Formula, Symmetry, System, Theory, Remark, Result, observed
C (carbon), -, "freestanding sheet, in-plane uniaxial ε = -1%, ⊥ shortest lattice translation", LDA, -, work function 4.46 eV, -
MnPtNi6, "Pmm2, no. 25", -, PET-OMat-S (machine-learned potential), -, bulk modulus K 178 GPa, -
alpha-nickel(II) sulfide, -, under biaxial strain of -1.2% in the (11-20) plane, r2SCAN, doubtful, average electron speed at the Fermi level 3.659 10⁵ m/s, -
HfCo2, "Fd-3m, no. 227", -, r2SCAN, -, N(EF) 0.423 states/eV per atom; spin polarization ratio near the Fermi energy 12.29 %; largest atomic spin magnetic moment 1.287 Bohr magnetons, -
TaWN2, "Cm, no. 8", -, r2SCAN, -, E_form -0.49 eV per atom, -
AgSbSe2, P4/mmm, -, r2SCAN+D4, -, density of states N(E) averaged over approximately EF ± 0.2 eV 0.266 states/eV per atom; average electron speed at the Fermi level 4.033 10⁵ m/s, -
Sn2PbSi, "R3m, no. 160", "[0001] axis strained by +2%, remaining dimensions unchanged", r2SCAN, -, density of states N(E) averaged over approximately EF ± 0.2 eV 0.103 states/eV per atom; strain energy Es 3.463 meV per atom; uniaxial stress (tension positive) 1.676 GPa, -
In3GaSe3S, "P3m1, no. 156", under 8 GPa, GW (G0W0@PBE), -, calculated E_gap 1.24 eV, -
GeSi2N4, "P21/m, no. 11", under biaxial strain of -1% in the (001) plane, GFN1-xTB (tight binding), -, strain energy Es 2.235 meV per atom; mean in-plane stress (negative in compression) -3.076 GPa, -
RbAsF6 (rubidium hexafluoroarsenate), "R-3, no. 148", -, PBEsol, -, E_form -2.47 eV per atom, -
Au4NCl, "I-4m2, no. 119", -, PET-OMAD-S (machine-learned potential), -, E_form 0.57 eV per atom, -
wurtzite zinc sulphide, "P63mc, no. 186", -, PBE+D3(BJ), -, calculated E_gap 2.24 eV, "band gap = 3.91 eV (2H, 2 K, gap at Gamma)"
YTaO4 (yttrium tantalate), "Pmn21, no. 31", -, PBEsol, -, density 4.257 g/cm3; average nearest-neighbour interatomic distance 1.938 Å; lattice constant a 3.985 Å; unit cell dimension b 6.556 Å, YTaO4 (phase not stated): density = 7.5 g/cm³ (Nb-activated phosphor)
SnSiS2Se2, -, "sheet, +3% biaxial strain in its plane", HSE06@PBE, doubtful, EA 5.82 eV, -
Zn2GaAl3O8, "R-3m, no. 166", -, PBEsol, -, "stiffness matrix element C33 385.7 GPa; stiffness matrix element C44 83.86 GPa; ν (Hill average) 0.288; speed of sound (longitudinal, polycrystalline) 8.109 km/s; vt (polycrystal) 4.424 km/s; Debye temperature from elastic constants 688.5 K", -
PtCu, "P4/mmm, no. 123", under 9 GPa, MEAM (force field), without LO-TO splitting, highest phonon wavenumber at q = 0 (without LO–TO splitting) 216 cm-1, -